crystal & case & functional & remark & result \\
\hline
In-Zn-O in the amorphous phase (In:Zn at. ratio 2:1) & O atom (bonded to 3 In and 1 Zn; 3.85 Å from the defect) at interstitial H (charge -1; as a hydroxyl; nearest metals In at 2.2 Å, In at 2.5 Å, Zn at 2.5 Å, In at 2.9 Å and Zn at 3.2 Å) & LAK on r²SCAN geometries & such values missed their lab check; a learned potential made the glass; it may ionize in a larger cell; metals trap two of the electrons, and in HSE06 such forms are almost never as stable as charge +1 & quadrupole coupling C_Q of ¹⁷O 1.79 MHz \\
amorphous indium gallium zinc oxide with an atomic ratio of In:Ga:Zn = 2:1:3 & O atom (bonded to 3 In at 2.08 to 2.13 Å), defect-free quenched configuration #5 & LAK on r²SCAN geometries & such values missed their lab check; a learned potential made the glass & quadrupole coupling C_Q of ¹⁷O 5.44 MHz \\
In-Zn-O in the amorphous phase (In:Zn at. ratio 5:1) & O atom (bonded to 3 In and 1 Zn at 1.97 to 2.36 Å), defect-free quenched configuration #6 & r²SCAN with semicore states & such values missed their lab check; a learned potential made the glass & quadrupole coupling C_Q of ¹⁷O 4.19 MHz \\
amorphous indium gallium zinc oxide with an atomic ratio of In:Ga:Zn = 3:1:1 & O atom (bonded to 4 In at 2.09 to 2.28 Å), defect-free quenched configuration #5 & r²SCAN with semicore states & such values missed their lab check; a learned potential made the glass & quadrupole coupling C_Q of ¹⁷O -1.32 MHz \\
In-Ga-O in the amorphous phase (In:Ga at. ratio 1:2) & O atom (bonded to 1 In and 2 Ga; 2.73 Å from the defect) at an O vacancy holding one H (charge +1; as H on metal; the missing O was bonded to 2 In and 1 Ga; nearest metals Ga at 1.7 Å, In at 2.1 Å, In at 2.3 Å, Ga at 3.4 Å and Ga at 3.5 Å) & HSE06 on r²SCAN geometries & such values missed their lab check; a learned potential made the glass & quadrupole coupling C_Q of ¹⁷O 6.59 MHz \\
amorphous In-Ga-Zn oxide (In:Ga:Zn = 10:1:1) & O atom (bonded to 3 In at 2.02 to 2.12 Å), defect-free, quenched sample 7 & r²SCAN with semicore states & such values missed their lab check; a learned potential made the glass & quadrupole coupling C_Q of ¹⁷O 5.20 MHz \\
amorphous indium gallium zinc oxide with an atomic ratio of In:Ga:Zn = 3:2:1 & O atom (bonded to 2 In, 1 Ga and 1 Zn; 3.18 Å from the defect) at an O vacancy holding one H (charge +1; as H on metal; the missing O was bonded to 1 In, 2 Ga and 1 Zn; nearest metals Ga at 1.9 Å, In at 2.4 Å, Zn at 2.5 Å, Ga at 2.6 Å and Ga at 3.5 Å) & r²SCAN & such values missed their lab check; a learned potential made the glass & quadrupole coupling C_Q of ¹⁷O 2.54 MHz; field-gradient asymmetry η 0.59 \\
Ga-Zn-O in the amorphous phase (Ga:Zn at. ratio 1:1) & O atom (bonded to 1 Ga and 2 Zn; 2.64 Å from the defect) at an O vacancy (charge 0; the missing O was bonded to 2 Ga and 1 Zn; nearest metals Zn at 1.4 Å, Ga at 1.7 Å, Ga at 3.0 Å, Ga at 3.1 Å and Ga at 3.4 Å) & LAK on r²SCAN geometries & such values missed their lab check; a learned potential made the glass & quadrupole coupling C_Q of ¹⁷O 4.31 MHz \\
amorphous In-Ga-Zn oxide (In:Ga:Zn = 1:2:1) & O atom (bonded to 1 In and 2 Ga; 3.77 Å from the defect) at an O vacancy (charge +2; the missing O was bonded to 1 In and 2 Ga; nearest metals Ga at 2.0 Å, In at 2.4 Å, Ga at 3.0 Å, Ga at 3.1 Å and Ga at 3.2 Å) & LAK on r²SCAN geometries & such values missed their lab check; a learned potential made the glass & quadrupole coupling C_Q of ¹⁷O 3.98 MHz \\
Ga-Zn-O in the amorphous phase (Ga:Zn at. ratio 5:1) & O atom (bonded to 2 Ga and 1 Zn; 2.30 Å from the defect) at an O vacancy with one H 4.0 Å away (charge +1; as H on metal; the missing O was bonded to 3 Ga; the metals nearest to the vacant site are Ga at 1.7 Å, Ga at 2.1 Å, Ga at 2.4 Å, Ga at 3.0 Å and Ga at 3.4 Å) & LAK on r²SCAN geometries & such values missed their lab check; a learned potential made the glass; includes a lasting rearrangement of the glass & quadrupole coupling C_Q of ¹⁷O 5.90 MHz \\
amorphous In-Ga-Zn oxide (In:Ga:Zn = 2:3:1) & O atom (bonded to 2 In and 1 Ga; to 2 In and 2 Ga without the defect; 2.02 Å from the defect) at an O vacancy (charge 0; the missing O was bonded to 1 In, 1 Ga and 2 Zn; nearest metals Ga at 1.3 Å, Zn at 1.8 Å, Zn at 1.9 Å, In at 2.4 Å and In at 3.3 Å) & r²SCAN & such values missed their lab check; a learned potential made the glass & quadrupole coupling C_Q of ¹⁷O 4.26 MHz; field-gradient asymmetry η 0.61 \\
amorphous indium gallium zinc oxide with an atomic ratio of In:Ga:Zn = 1:1:4 & O atom (bonded to 1 In, 1 Ga and 2 Zn; 3.53 Å from the defect) at interstitial H (charge -1; as H on metal; nearest metals Zn at 1.6 Å, Zn at 1.7 Å, Ga at 3.0 Å, Ga at 3.1 Å and Zn at 3.6 Å) & LAK on r²SCAN geometries & such values missed their lab check; a learned potential made the glass; usually not the lowest form at this charge & quadrupole coupling C_Q of ¹⁷O 3.28 MHz \\
amorphous In-Ga oxide (In:Ga = 1:5) & O atom (bonded to 3 Ga; 3.23 Å from the defect) at an O vacancy holding one H (charge +1; as H on metal; the missing O was bonded to 1 In and 2 Ga; nearest metals Ga at 1.9 Å, Ga at 2.1 Å, In at 2.2 Å, Ga at 3.6 Å and Ga at 3.6 Å) & r²SCAN & such values missed their lab check; a learned potential made the glass & quadrupole coupling C_Q of ¹⁷O 5.25 MHz; field-gradient asymmetry η 0.33 \\
Ga-Zn-O in the amorphous phase (Ga:Zn at. ratio 2:1) & O atom (bonded to 2 Ga and 1 Zn at 1.81 to 2.05 Å), defect-free quenched configuration #6 & LAK on r²SCAN geometries & such values missed their lab check; a learned potential made the glass & quadrupole coupling C_Q of ¹⁷O 4.04 MHz \\
amorphous In-Zn oxide (In:Zn = 1:5) & O atom (bonded to 4 Zn at 1.92 to 2.04 Å) (the higher in coupling of 2 such), defect-free, quenched sample 3 & r²SCAN with semicore states & such values missed their lab check; a learned potential made the glass; the sign means little, as η is near 1 & quadrupole coupling C_Q of ¹⁷O 1.16 MHz \\
In-Ga-O in the amorphous phase (In:Ga at. ratio 1:1) & O atom (bonded to 3 In and 1 Ga; 3.51 Å from the defect) at an O vacancy holding two H (charge +2; as one H on metal and a hydroxyl; the missing O was bonded to 3 Ga; nearest metals Ga at 1.9 Å, Ga at 2.0 Å, Ga at 2.4 Å, In at 3.3 Å and Ga at 3.3 Å) & r²SCAN & such values missed their lab check; a learned potential made the glass; the sign means little, as η is near 1 & quadrupole coupling C_Q of ¹⁷O 1.40 MHz; field-gradient asymmetry η 0.95 \\
amorphous indium gallium zinc oxide with an atomic ratio of In:Ga:Zn = 5:1:6 & O atom (bonded to 4 In at 2.09 to 2.35 Å), defect-free quenched configuration #6 & r²SCAN with semicore states & such values missed their lab check; a learned potential made the glass & quadrupole coupling C_Q of ¹⁷O 3.13 MHz \\
In-Ga-O in the amorphous phase (In:Ga at. ratio 2:1) & O atom (bonded to 1 In and 2 Ga; 3.69 Å from the defect) at an O vacancy holding one H (charge +1; as H on metal; the missing O was bonded to 2 In and 1 Ga; nearest metals Ga at 1.9 Å, In at 2.3 Å, In at 2.6 Å, In at 3.2 Å and In at 3.4 Å) & HSE06 on r²SCAN geometries & such values missed their lab check; a learned potential made the glass & quadrupole coupling C_Q of ¹⁷O -3.84 MHz \\
amorphous In-Zn oxide (In:Zn = 1:3) & O atom (bonded to 1 In and 3 Zn at 1.98 to 2.07 Å), defect-free, quenched sample 5 & LAK on r²SCAN geometries & such values missed their lab check; a learned potential made the glass & quadrupole coupling C_Q of ¹⁷O 3.52 MHz \\
In-Zn-O in the amorphous phase (In:Zn at. ratio 1:2) & O atom (bonded to 1 In and 3 Zn at 1.98 to 2.17 Å), defect-free quenched configuration #7 & r²SCAN with semicore states & such values missed their lab check; a learned potential made the glass; the sign means little, as η is near 1 & quadrupole coupling C_Q of ¹⁷O -2.96 MHz \\
amorphous In-Ga-Zn oxide (In:Ga:Zn = 1:4:1) & O atom (bonded to 1 In and 2 Ga; 3.91 Å from the defect) at interstitial H (charge -1; as H on metal; nearest metals Ga at 1.7 Å, Ga at 1.8 Å, Ga at 2.7 Å, Ga at 2.9 Å and Zn at 3.2 Å) & LAK on r²SCAN geometries & such values missed their lab check; a learned potential made the glass; usually not the lowest form at this charge & quadrupole coupling C_Q of ¹⁷O 4.18 MHz \\
InGaZnO$_4$ in the amorphous state & O atom (bonded to 2 In, 1 Ga and 1 Zn; 3.37 Å from the defect) at interstitial H (charge +1; as a hydroxyl; nearest metals Ga at 2.3 Å, In at 2.5 Å, Zn at 2.5 Å, In at 2.8 Å and In at 3.4 Å) & LAK on r²SCAN geometries & such values missed their lab check; a learned potential made the glass; includes a lasting rearrangement of the glass; the sign means little, as η is near 1 & quadrupole coupling C_Q of ¹⁷O -2.31 MHz \\
Ga$_2$O$_3$ in the amorphous state & O atom (bonded to 3 Ga; 2.76 Å from the defect) (the higher in coupling of 2 such) at an O vacancy holding one H (charge +1; as H on metal; the missing O was bonded to 3 Ga; nearest metals Ga at 1.9 Å, Ga at 2.2 Å, Ga at 2.6 Å, Ga at 2.7 Å and Ga at 2.9 Å) & LAK on r²SCAN geometries & such values missed their lab check; a learned potential made the glass & quadrupole coupling C_Q of ¹⁷O 4.90 MHz \\
amorphous In-Ga-Zn oxide (In:Ga:Zn = 4:1:1) & O atom (bonded to 2 In and 1 Ga; to 3 In without the defect; 3.26 Å from the defect) at interstitial H (charge +1; as a hydroxyl; nearest metals Ga at 2.7 Å, Ga at 2.7 Å, In at 2.8 Å, In at 2.8 Å and In at 3.0 Å) & HSE06 on r²SCAN geometries & such values missed their lab check; a learned potential made the glass; the sign means little, as η is near 1 & quadrupole coupling C_Q of ¹⁷O 3.10 MHz \\